Calculated properties

With DFT (r2SCAN), we obtain for (Zn, Ti)-codoped w-AlN with Zn on 8.33% and Ti on 8.33% of cation sites ((0001) film at +3% biaxial strain, one quasi-random Al40Zn4Ti4N48 cell, single domain) (remark: the same calculation in r2SCAN+rVV10 missed its lab check) a d33,eff of a clamped film along the film normal of 10.00 pm/V. With r2SCAN+rVV10, we obtain for polar orthorhombic (Pca21) ZrO₂ ((101) film at -3% biaxial strain, single domain, axis 1 the long one and 3 along the polarization as counted from fluorite) (remark: not checked against measurements) a d33,eff of a clamped film along the film normal of -7.66 pm/V.